Computed values

| Formula | System | Method | Remark | Result |
|---|---|---|---|---|
| undercoordinated In with one dangling bond, two bonds to P and one to O near the interface of Al2O3-capped, In-terminated InP(001) | 0.4 Å into the InP from interface 2, the lower cation-terminated (001) face of InP against Al2O3, total charge 0, reaction: In-H + H′2 → In-H′ + HH′ | r2SCAN+rVV10 | one path at one site in one model; not checked against measurements | energy of the initial state relative to the neutral passivated site alone and H2 in the gas -0.04 eV; energy of the transition state relative to the neutral passivated site alone and H2 in the gas 0.61 eV |
| a Si dangling bond (backed by three Si) near the interface of HfSiO4 on Si(001) | 0.5 Å into the Si from interface 2, the lower (001) face of Si against HfSiO4, total charge 0, reaction: Si-H + H′2 → Si-H′ + HH′ | RPBE | one path at one site in one model; the same calculation in HSE06 missed its lab check | energy of the initial state relative to the neutral passivated site alone and H2 in the gas 0.48 eV; energy of the transition state relative to the neutral passivated site alone and H2 in the gas 2.77 eV; energy of the final state relative to the neutral passivated site alone and H2 in the gas 0.42 eV |
| an N dangling bond (backed by three Ga) near the interface of Al2SiO5 on GaN(0001) | 1.0 Å into the GaN from interface 2, the N face, (000-1), of GaN against Al2SiO5, total charge 0, reaction: N-H + H′2 → N-H′ + HH′ | hybrid DFT (HSE06) | one path at one site in one model; not checked against measurements | energy of the initial state relative to the neutral passivated site alone and H2 in the gas 0.20 eV; energy of the transition state relative to the neutral passivated site alone and H2 in the gas 2.39 eV; energy of the final state relative to the neutral passivated site alone and H2 in the gas 0.20 eV |
| Si DB (back-bond neighbors: 1 Ge, 1 O, 1 Si) near the SiO2/strained Si0.5Ge0.5(001) interface (in-plane lattice constant of Si) | 0.7 Å into the Si0.5Ge0.5 from interface 2, total charge 0, reaction: Si-H + H′2 → Si-H′ + HH′ | HISS | one path at one site in one model; the reactants have a lower arrangement; the same calculation in HSE06 missed its lab check | energy of the initial state relative to the neutral passivated site alone and H2 in the gas 0.67 eV |